Simulation summary

We ran HSE on a (100) film of AgZn2GaS4 (about 11 Å thick ({110} on the underlying tetragonal axes), with O for the outermost S) and found that its ionization potential is 7.3 eV.

We ran HSE on TlInTiF6(0 1 0) (Cm) (film thickness 9.1 Å) and found that its ionization potential is 7.3 eV.

When the (010) surface of Ag2HgGeSSe3 (Cm) (8.3 Å film) is calculated with r²SCAN, the ionization potential is 6.1 eV.

We ran r2SCAN+D4 on KBiTe2(11-20) (R-3m) (film thickness 4.5 Å) and found that its ionization potential is 4.6 eV.

We ran LDA on Li2O(1 0 0) (P4_2/mnm) (film thickness 10.7 Å) and found that its ionization potential is 3.5 eV.

When the (010) surface of Co2P2O7 (P21/c) (9.7 Å film) is calculated with GGA-PBEsol (remark: not the ground state), the ionization potential is 5.6 eV.

We ran HSEsol on a thin film exposing the (100) face of CsAgBr2 (~10 Å thick, outermost Ag replaced by Cu) and found that its ionization potential is 5.8 eV.

When the (001) surface of Y6CoBr10 (P-1) (8.4 Å film) is calculated with GGA-PBEsol, the ionization potential is 3.9 eV.

When Pb3Zn2S5(0 1 0) (C2/m) (film thickness 4.1 Å) is calculated with rev-vdW-DF2, the ionization potential is 5.5 eV.

We ran LDA on the (100) surface of Ca2Zr3O8 (C2/m) (10.5 Å film) and found that its ionization potential is 4.4 eV.

When GeO2(0 1 0) (Pna2_1) (film thickness 10.8 Å) is calculated with HSEsol, the ionization potential is 9.2 eV.

When melilite-type Be2Nd2SiO7(1 0 0) (film thickness 3.7 Å) is calculated with HISS, the ionization potential is 7.2 eV.

When a sheet of InGa5Se2S4 (Cm) (1 layer) is calculated with rVV10 (remark: doubtful), the ionization potential is 6.3 eV.

When the (010) surface of Na3Sr2CaSb2Bi (Amm2) (13.9 Å film) is calculated with HISS, the ionization potential is 2.9 eV.

We ran HISS on a nanosheet of Pd2GeO6 and found that its ionization potential is 10.1 eV.

When CaHgBr2(11-20) (R-3m) (film thickness 14.5 Å) is calculated with HSE12s+SOC (remark: doubtful: the result may owe much to the strain of another method's geometry), the ionization potential is 4.8 eV.